## scission of surface-bound Ru(CH$_3$)(CO) into surface-bound Ru(CO) and CH$_3$ on Ru(0001)
rev-vdW-DF2 results
remark: this method puts whole depositions too far uphill
reaction energy with each species adsorbed separately: -0.01 eV

## the reaction CH2* + O* → CH* + OH* on Ir(111)
RPBE//rev-vdW-DF2 results
remark: not checked against measurements
reaction energy with each species adsorbed separately: -0.47 eV